{"compound": "tetragonal Cu2Sc2Sn", "space_group": "P4/mbm", "method": "r²SCAN", "3d-projected electron count per Sc site in the occupied bands": 2.0, "Sc 3d-band center vs. EF (occupied states) [eV]": -1.96, "3d-projected electron count per Cu site in the occupied bands": 9.7, "Cu 3d-band center vs. EF (occupied states) [eV]": -3.54, "5s-projected electron count per Sn site in the occupied bands": 1.5, "Sn 5s-band center vs. EF (occupied states) [eV]": -7.89}
{"compound": "rhombohedral O12Pu6V", "space_group": "R-3", "method": "r²SCAN", "mean atomic volume [A^3/atom]": 14.2}
{"compound": "monoclinic MnNiP2Zr4", "space_group": "Pm", "method": "r²SCAN", "maximum spin moment within an atomic sphere [μB]": 2.91}
{"compound": "GaAl3As4", "space_group": "P-43m", "method": "r²SCAN", "4p-projected electron count per As site in the occupied bands": 3.8, "VBM-referenced center of mass of the occupied As 4p partial DOS [eV]": -2.60}
{"compound": "monoclinic ordered Au2In0.5Al0.5", "space_group": "C2/m", "method": "r²SCAN", "5d-projected electron count per Au site in the occupied bands": 9.7, "Au 5d-band center vs. EF (occupied states) [eV]": -4.93, "5s-projected electron count per In site in the occupied bands": 1.3, "In 5s-band center vs. EF (occupied states) [eV]": -6.06, "5p-projected electron count per In site in the occupied bands": 2.3, "In 5p-band center vs. EF (occupied states) [eV]": -4.27}
{"compound": "orthorhombic As2Pd3", "space_group": "Ibam", "method": "r²SCAN", "volume-normalised absorption cross-section of a small spherical particle in water over 400–700 nm [μm²/μm³]": 16, "volume-normalised absorption cross-section of a small spherical particle in water over 700–1350 nm [μm²/μm³]": 4.5}
{"compound": "Cu2TiSe3", "space_group": "C2/m", "method": "r²SCAN", "mean net atomic charge of Cu from Bader analysis [e]": 0.35, "mean net atomic charge of Ti from Bader analysis [e]": 1.66, "mean net atomic charge of Se from Bader analysis [e]": -0.78}
{"compound": "monoclinic In4Sr", "space_group": "C2/m", "method": "r²SCAN", "real part of the dielectric constant at a wavelength of 633 nm": -5.2, "optical dielectric constant (imaginary part, 633 nm)": 26}
{"compound": "monoclinic GeIr2La2", "space_group": "C2/c", "method": "r²SCAN", "remark": "metallic, and in good metals electrons carry most of the heat", "bulk/shear modulus ratio": 3.43, "vl [km s⁻¹]": 3.70, "speed of sound (transverse waves) [km s⁻¹]": 1.70, "Debye velocity [km s⁻¹]": 1.91, "Debye characteristic temperature [K]": 203, "minimum lattice thermal conductivity κ_min [W/m-K]": 0.50}
{"compound": "orthorhombic AgAl5PtSr", "space_group": "Imm2", "method": "r²SCAN", "ε″ (interband, 0.5 eV)": 27, "ε″ (interband, 0.75 eV)": 32, "ε″ (interband, 1 eV)": 30, "ε″ (interband, 1.25 eV)": 29, "ε″ (interband, 1.5 eV)": 21, "ε″ (interband, 2 eV)": 22}
{"compound": "RbK2PtO2", "space_group": "Pnnm", "method": "r²SCAN", "me* along c [m0]": 9.1, "effective mass of electrons along the crystallographic a axis [m0]": 11, "b-axis electron effective mass [m0]": 19}
{"compound": "monoclinic CsO8RuV2", "space_group": "C2/m", "method": "r²SCAN", "electric field gradient Vzz at Cs [×10²¹ V/m²]": -5.31, "EFG asymmetry (Cs)": 0.27, "unsigned quadrupole coupling constant (QCC) of Cs [MHz]": 0.440, "position of the highest-frequency peak in the cesium NQR spectrum [MHz]": 0.094, "electric field gradient Vzz at Ru [×10²¹ V/m²]": 1.19, "EFG asymmetry (Ru)": 0.36}
{"compound": "tetragonal BaGe2Zn2", "space_group": "I4/mmm", "method": "r²SCAN", "Ba 5d projected DOS at the Fermi level (states/eV per Ba atom)": 0.13, "Zn 3d projected DOS at the Fermi level (states/eV per Zn atom)": 0.007, "Ge 4s projected DOS at the Fermi level (states/eV per Ge atom)": 0.013, "Ge 4p projected DOS at the Fermi level (states/eV per Ge atom)": 0.20}
{"compound": "cubic C6CoCs2LiN6", "space_group": "Fm-3m", "method": "r²SCAN", "r2SCAN Eg w/o SOC [eV]": 4.80}
{"compound": "orthorhombic At3Cu2", "space_group": "Imm2", "method": "r2SCAN+rVV10", "electronic DOS at the Fermi energy [per eV per atom]": 0.73}
{"compound": "HfNiRh4Zn2", "space_group": "P4/mmm", "method": "r²SCAN", "mean atomic volume [A^3/atom]": 14.0}
{"compound": "orthorhombic In2PdZr", "space_group": "Cmcm", "method": "r²SCAN", "shortest Pd–In bond length [Å]": 2.69, "shortest Zr–Pd bond length [Å]": 2.88}
{"compound": "rhombohedral AgAu3Ba8", "space_group": "R-3m", "method": "r2SCAN+rVV10", "bulk modulus B [GPa]": 12}
{"compound": "cubic Co6CuY12", "space_group": "Im-3", "method": "r²SCAN", "remark": "metallic, and in good metals electrons carry most of the heat", "bulk/shear modulus ratio": 2.02, "vl [km s⁻¹]": 3.89, "speed of sound (transverse waves) [km s⁻¹]": 2.12, "Debye velocity [km s⁻¹]": 2.37, "Debye characteristic temperature [K]": 246, "minimum lattice thermal conductivity κ_min [W/m-K]": 0.55}
{"compound": "cubic FeZn4Zr", "space_group": "F-43m", "method": "r²SCAN", "electric field gradient Vzz at Zn [×10²¹ V/m²]": -0.59, "EFG asymmetry (Zn)": 0.10, "unsigned quadrupole coupling constant (QCC) of Zn [MHz]": 1.75, "position of the highest-frequency peak in the zinc NQR spectrum [MHz]": 0.524}
{"compound": "orthorhombic Al4Au3Np2Si2", "space_group": "Cmmm", "method": "r²SCAN", "Np atomic magnetic moment μ(Np) [μB]": 3.77, "Si atomic magnetic moment μ(Si) [μB]": -0.04}
{"compound": "tetragonal CCoHo", "space_group": "P42/mmc", "method": "r²SCAN", "⟨V_Bader⟩(Ho) [Å^3]": 15.0, "⟨V_Bader⟩(Co) [Å^3]": 16.5, "⟨V_Bader⟩(C) [Å^3]": 13.3}
{"compound": "BaSr3Nb4O12", "space_group": "P4/mmm", "method": "r²SCAN", "remark": "metallic, and in good metals electrons carry most of the heat", "bulk/shear modulus ratio": 2.02, "vl [km s⁻¹]": 7.10, "speed of sound (transverse waves) [km s⁻¹]": 3.88, "Debye velocity [km s⁻¹]": 4.32, "Debye characteristic temperature [K]": 543, "minimum lattice thermal conductivity κ_min [W/m-K]": 1.5}
{"compound": "tetragonal Al3BaGe", "space_group": "I4mm", "method": "r²SCAN", "ε″ (interband, 0.5 eV)": 29, "ε″ (interband, 0.75 eV)": 30, "ε″ (interband, 1 eV)": 28, "ε″ (interband, 1.25 eV)": 26, "ε″ (interband, 1.5 eV)": 24, "ε″ (interband, 2 eV)": 27}